DFT results

RPBE predicts that tantalum diffusion along the CSL heterointerface of Ru(0001) and N-terminated TiN(111) (16:13 surface unit cells, twist angle 13.9°, in-plane strain in TiN of 0.3% and 0.3%) (remark: the same calculation in r2SCAN missed its lab check; an idealized interface) has an energy of the substitutional Ta above the most stable state of Ta there of 0.00 eV and an energy of the pair of substitutional Ta and a vacancy on Ru sites above the most stable state of Ta there of 0.76 eV.

PBEsol predicts that Ta diffusion along the Rh(111)/N-terminated TiN(111) coincidence interface (16:13 surface unit cells, twist angle 13.9°, in-plane strain in TiN of -0.4% and -0.4%) (remark: the same calculation in r2SCAN missed its lab check; an idealized interface) has an energy of the substitutional Ta above the most stable state of Ta there of 0.00 eV and an energy of the pair of substitutional Ta and a vacancy on Rh sites above the most stable state of Ta there of 0.62 eV.